| Formula | Symmetry | Case | Functional | Remark | Surface energy [J/m^2] |
|---|---|---|---|---|---|
| Zn2MgSrGe2 (11-20) surface | P-3m1 | 4.3 Å film | r²SCAN+SOC | doubtful: it includes the strain energy of another functional's geometry | 0.77 |
| Ca3Pd2Ag | P4/mmm | (110) surface, 10.0 Å film | PBEsol | - | 0.73 |